Computed values

When MoSi2-type Ti₂Zn is calculated with PBE, the density of states within about 0.2 eV of the Fermi level is 0.999 states/eV per atom, the mean Fermi velocity is 2.692 10⁵ m/s, the shear modulus (Hill average) is 47.98 GPa, the Young's modulus (Hill average) is 126.0 GPa, the elastic constant C11 is 177.2 GPa and the elastic constant C12 is 50.33 GPa. When lithium lanthanum cadmium arsenide (LiLaCdAs₂) [Pmmm] is calculated with PBEsol, the lowest optical phonon at the zone centre (negative if imaginary) is 38.11 cm⁻¹. We ran PBE on HfSi7C8 [P3m1] and found that its theoretical smallest direct gap is 1.296 eV. When In₂PSb [P4̄m2] is calculated with HSE03+SOC (remark: doubtful: the k-points may have missed a band edge, or a crossing of bands), the theoretical band gap is 0.16 eV. We ran PBEsol on mercury zinc telluride (Hg₂ZnTe₃) [C2] (-0.5% uniaxial strain along [001]) and found that its lattice constant a is 7.460 Å, its lattice constant b is 4.581 Å, its lattice constant c is 9.999 Å, its density is 8.262 g/cm³, its mean distance to the nearest neighbour is 2.685 Å and its shortest distance from Hg to its first shell of neighbours is 2.729 Å. We ran LDA on Ge₂N₄Si [Pm] (+2% uniaxial strain along [010], other dimensions held) and found that its mean distance to the nearest neighbour is 1.786 Å, its shortest distance from N to its first shell of neighbours is 1.736 Å and its longest distance from N to its first shell of neighbours is 1.863 Å. When magnesium phosphide (Mg₃P₂) [P3̄m1] is calculated with WC, the lowest optical phonon at the zone centre (negative if imaginary) is 160.7 cm⁻¹. When AuSn2Sb2 [Aea2] (+2% biaxial strain in the (001) plane, other dimensions held) is calculated with optB88-vdW, the theoretical band gap is 0.00 eV. We ran PBE on RuNiCu3 [I4mm] and found that its density is 9.552 g/cm³, its mean distance to the nearest neighbour is 2.532 Å, its lattice constant a is 2.551 Å, its lattice constant c is 18.73 Å and its mean distance from the Cu site to its first shell of neighbours is 2.682 Å. We ran PBE on Bi₂Na₃PS₆ [P3̄m1] and found that its theoretical band gap is 0.18 eV. We ran PBEsol on CNNb₂ [P4/mmm] and found that its density of states within about 0.2 eV of the Fermi level is 0.414 states/eV per atom and its mean Fermi velocity is 8.358 10⁵ m/s. We ran PBEsol on C₂HfSi [P3m1] and found that its volume is 13.0 Å³ per atom.